First-principles data

When a Ga atom (bonded to 4 O; 3.92 Å from the defect) at an O vacancy holding two H (charge +2; as one H on metal and a hydroxyl; the missing O was bonded to 2 Ga and 1 Zn; nearest metals Ga at 1.4 Å, Zn at 1.9 Å, Ga at 2.3 Å, Zn at 3.6 Å and Zn at 3.6 Å) in amorphous ternary oxide containing gallium and zinc in a mole ratio of 1 to 5 is calculated with LAK on r2SCAN geometries (remark: such values missed their lab check; a learned potential made the glass; includes a lasting rearrangement of the glass; the sign means little, as η is near 1), the quadrupole coupling C_Q of ⁷¹Ga is 11.9 MHz.
When the gas-phase dissociative electron attachment e⁻ + ZrI4 → ZrI3 + I⁻ is calculated with r2SCAN-D4//ωB97X-D3(BJ) (remark: not checked against measurements), the thermochemical threshold energy at 0 K is 0.41 eV.
When TiCl4 on amorphous Ta2O5 with 4.7 OH/nm² (molecular adsorbate, areal density 0.79 nm⁻²) is calculated with HSE06-D3//r2SCAN+rVV10 (remark: not checked against measurements; distant slab atoms move, so it may depend on the cell's size; one small patch, and a learned potential made the glass; the surface is metastable, as it has a lower form), the adsorption energy (negative if bound) is -1.64 eV.
We ran rev-vdW-DF2 on the reaction CH3O* → HCHO* + H* on Mo(110) (remark: this method missed its lab check) and found that its activation barrier from the adsorbed reactant is 0.88 eV.